First-principles data

1. Bi2SeSCl2 in Pmc21: PET-OMat-S+D3(BJ) (machine-learned potential) (remark: doubtful: the cell and its end members may not have kept one structure) E$_{mix}$ (ref. BiSCl and BiSeCl, both Pnma) 6.862 meV per atom
2. monoclinic Bi$_4$Se$_3$SCl$_4$ in Pm: vdW-DF-C09 (remark: doubtful: the cell and its end members may not have kept one structure) E$_{mix}$ (ref. BiSCl and BiSeCl, both Pnma) 5.206 meV per atom